Computed values

When La3PTe2 in Immm is calculated with r2SCAN+rVV10, the ħω_p is 3.82 eV, the Fermi velocity vF (rms) is 6.09 ×10⁵ m/s, the interconnect figure of merit ρλ is 21.2 ×10⁻¹⁶ Ω m², the lowest Drude plasma frequency is 2.92 eV, the maximum plasma frequency is 4.48 eV and the ρ0λ along the best axis is 16.4 ×10⁻¹⁶ Ω m². When barium gold arsenide (Ba8AuAs5) in I-4 is calculated with r2SCAN+rVV10, the K/G is 1.69, the longitudinal wave velocity is 3.21 km/s, the transverse sound velocity is 1.85 km/s, the average acoustic velocity is 2.05 km/s, the TD is 187 K and the minimal lattice thermal conductivity (k_min) is 0.36 W/m-K. When Sc2GeP in R-3m is calculated with DFT (r2SCAN), the Sc 3d PDOS per atom integrated over occupied states is 1.8, the Sc 3d-band center vs. EF (occupied states) is -2.23 eV, the Ge 4s PDOS per atom integrated over occupied states is 1.5, the Ge 4s-band center vs. EF (occupied states) is -8.13 eV, the Ge 4p PDOS per atom integrated over occupied states is 3.1 and the Ge 4p-band center vs. EF (occupied states) is -1.85 eV. When hafnium zirconium oxide (Hf3Zr9O4) in R32 is calculated with DFT (r2SCAN) (remark: metallic, and in good metals electrons carry most of the heat), the K/G is 2.06, the longitudinal wave velocity is 5.36 km/s, the transverse sound velocity is 2.91 km/s, the average acoustic velocity is 3.25 km/s, the TD is 371 K and the minimal lattice thermal conductivity (k_min) is 0.91 W/m-K. When intermetallic Ba3Ag2Ga4 in C2/m is calculated with DFT (r2SCAN), the real part ε1 of the complex permittivity for 633 nm light is -6.0 and the ε2 at 633 nm is 11. When yttrium magnesium rhodium antimonide (YMgRh4Sb2) in R-3m is calculated with DFT (r2SCAN), the main component Vzz of the EFG tensor at Y is -3.18 ×10²¹ V/m², the asymmetry parameter η of the Y EFG tensor is 0.00, the main component Vzz of the EFG tensor at Mg is -0.92 ×10²¹ V/m², the asymmetry parameter η of the Mg EFG tensor is 0.00, the magnitude of CQ(Mg) is 4.40 MHz and the frequency of the uppermost Mg NQR line is 1.32 MHz. When intermetallic Hf4PtZn3 in Pmm2 is calculated with DFT (r2SCAN), the L* value is 75, the CIE 1976 a* coordinate is 0.00, the color parameter b* is 7 and the chroma C* is 7. We ran r2SCAN+U on nickel manganese chloride (NiMn3Cl8) in C222 and found that its total magnetic moment per atom is 0.00 Bohr magnetons per atom.